DFT results

Calculations on the gas-phase dissociation SiMe(OMe) → SiMe + OCH3 with ωB97M-V//ωB97X-D3(BJ) (remark: not checked against measurements) yield a bond dissociation energy at 0 K of 4.74 eV.
With scalar-relativistic r2SCAN, we obtain for a pair of neutral O and Cd atoms in vacuum (most stable electronic state found) a highest occupied orbital energy (1.8 Å apart) of -5.79 eV and a highest occupied orbital energy (2 Å apart) of -5.72 eV.
Calculations on the reaction Al(C2H5)3Cl* + Ir(CO)3* → Al(C2H5)2Cl* + Ir(C2H5)(CO)3* on Al/Ir-terminated IrAl(110) with r2SCAN+rVV10//rev-vdW-DF2 (remark: this method puts whole depositions too far uphill; a bond is so stretched that an adsorbate may be little more than its pieces) yield a reaction energy (each species adsorbed separately) of -0.77 eV.
Calculations on a Ta atom (bonded to 5 Cl, and to O of the surface) of intact adsorbed TaCl5 on amorphous Al2O3 with 7.2 F atoms/nm² (adsorption density 0.90 nm⁻²) with r2SCAN on r2SCAN+rVV10 geometries (remark: one small patch, and a learned potential made the glass; the surface is metastable, as it has a lower form; a bond of the surface opens) yield a Bader charge of Ta (ground state) of 2.59 e, a Bader charge of Ta (with the core hole, counting its charge) of 2.35 e and an adsorbate's gain of Bader electrons with the core hole (which overstates the charge transfer) of 0.31.
With GGA-PBEsol, we obtain for hcp elemental magnesium (remark: not checked against measurements) a Fermi surface area summed over both spins of 32.4 Å⁻², a mean Fermi velocity of 11.6 ×10⁵ m/s and a density of states at the Fermi level of 0.415 states/(eV atom).
Calculations on the gas-phase ion-pair formation e⁻ + FeCpMe(CO) → FeMe(CO)⁺ + Cp⁻ + e⁻ with B2GP-PLYP-D3(BJ)//ωB97X-D3(BJ) (remark: not checked against measurements) yield a thermochemical threshold energy at 0 K of 8.71 eV.
Calculations on a free-standing (100) film of 3 cation layers cut from cubic (fluorite, Fm-3m) CeO2 (bare) with one-shot HSE06 on r2SCAN+rVV10 orbitals and geometries (remark: not checked against measurements; one-shot gaps come out too wide in this compound; the k-mesh can miss a band edge) yield an electron affinity (mean of both faces) of 3.38 eV and a calculated band gap (counting any surface states) of 4.3 eV.
Calculations on interstitial N in InGaZnO4 (space group P2/m) (with its cations ordered, in the lowest form on its migration path) with r²SCAN (remark: a rival form or path lies close; not checked against measurements) yield a lowest principal value of the elastic dipole (positive if it expands the crystal) (charge -1, Fermi level at the valence band top) of 3.2 eV, a middle principal value of the elastic dipole (positive if it expands the crystal) (charge -1, Fermi level at the valence band top) of 12.5 eV and a highest principal value of the elastic dipole (positive if it expands the crystal) (charge -1, Fermi level at the valence band top) of 21.4 eV.
With ωB97X-D3(BJ), we obtain for gaseous WO2H(OiPr)⁺ (doublet, cation of: hydrido(isopropoxo)dioxotungsten) a Hirshfeld charge on the W atom of 0.92 e, a Hirshfeld charge on each lone O on the central W of -0.26 e, a Hirshfeld charge on the lone H on the central W of -0.04 e, a Hirshfeld charge on the isopropoxo ligand of 0.62 e, a Hirshfeld spin population on the W atom of -0.01 and a Hirshfeld spin population on each lone O on the central W of 0.03.
With HSE, we obtain for Se on Pt's site in free-standing monolayer 1T-PtSe2 a most stable charge with Fermi level in mid gap of 0.00 e, a highest stable charge of 1 e and a lowest stable charge of 0.00 e.
With rev-vdW-DF2, we obtain for TaCp(CO) adsorbed on Si-terminated TaSi2(10-12) (remark: the surface itself rearranges) a shortest bond from adsorbate Ta to surface Si of 2.47 Å, a shortest bond from adsorbate Ta to surface Ta of 3.11 Å, a shortest bond from adsorbate C to surface Si of 1.90 Å, a shortest bond from adsorbate C to surface Ta of 2.17 Å, a shortest bond from adsorbate O to surface Ta of 2.13 Å and a longest Ta-C bond length within the adsorbate of 2.42 Å.
Calculations on an O atom (bonded to 2 In and 2 Ga at 1.89 to 2.21 Å) in amorphous In-Ga-Zn oxide (In:Ga:Zn = 1:4:1) (defect-free, quenched sample 2) with r2SCAN with semicore states (remark: such values missed their lab check; a learned potential made the glass) yield a quadrupole coupling C_Q of ¹⁷O of 2.05 MHz.